We ran PBEsol on GaAl2N3 in C222 (at 7.5 GPa) and found that its electron effective mass is 0.37 electron masses.
When B1 SrSe (-2.4% axial strain in the [001] direction) is calculated with GLLB-SC (remark: doubtful), the electron effective mass is 0.41 electron masses.
We ran PBE on rhombohedral Cs2Al2SO3 in R-3m, #166 (+0.75% equibiaxial strain in (0001)) and found that its electron effective mass is 0.34 electron masses.
We ran optB88-vdW on cubic Ba2ZrSnO6 in Fm-3m, #225 and found that its electron effective mass is 0.45 electron masses.
We ran LDA (VWN) on monoclinic Pb4S2SeTe in Pm, #6 (+1.5% equibiaxial strain in (100)) (remark: doubtful: the gap is so narrow that the bands may be inverted) and found that its electron effective mass is 0.31 electron masses.
We ran LDA on a sheet of PbSnO2 (+3.2% biaxial strain in its plane) and found that its electron effective mass is 0.50 electron masses.
We ran LDA on Janus SnSSe (-1% equibiaxial strain in (0001)) and found that its electron effective mass is 0.29 electron masses.
We ran r2SCAN+rVV10 on orthorhombic As3N5 in Imm2, #44 (+2.4% (100) biaxial strain, out-of-plane dimension fixed) and found that its electron effective mass is 0.26 electron masses.
We ran PBEsol on monoclinic Mg3Cd3S4Se2 in Cm, #8 ([010], [001] shear strain component = +2.25%) (remark: doubtful) and found that its electron effective mass is 0.26 electron masses.
We ran r2SCAN on rhombohedral CdPbSTe in R3m, #160 and found that its electron effective mass is 0.20 electron masses.
We ran PBEsol on trigonal Pb6SeS2Te3 in P31m, #157 (remark: doubtful) and found that its electron effective mass is 0.61 electron masses.
We ran rev-vdW-DF2 on Ge2Bi2Te5 in R3m (+1.5% biaxial strain in the (0001) plane) (remark: doubtful: the gap is so narrow that the bands may be inverted) and found that its electron effective mass is 0.24 electron masses.